Simulation summary

Task: estimate the HSE result for a native N interstitial neighboring an Y substitutional on Al (Nᵢ–Y(Al)) in wurtzite aluminum nitride (charge +1, spin 1, about C1 symmetry, nucleus: Al with 5 N at 1.85 to 2.30 Å, 2.3 Å from the atom with the most spin) (remark: the isotropic part lacks core polarization).
Answer: smallest-magnitude principal component of A(²⁷Al) 2.07 MHz, intermediate-magnitude principal component of A(²⁷Al) 2.35 MHz and principal ²⁷Al hyperfine coupling of largest magnitude 8.97 MHz